Simulation summary

At the r²SCAN level, the (001) surface of Sn-containing Si at +3.8% strain and a relative Sb chemical potential of −0.39 eV shows a surface energy (E_surf) of 0.665 J m⁻², a chemical potential at which the surface clears of -1.16 eV, a mean surface stress ⟨f⟩ of 0.265 N/m, a phase-boundary distance of 0.69 eV and a segregation energy E_seg of -0.298 eV.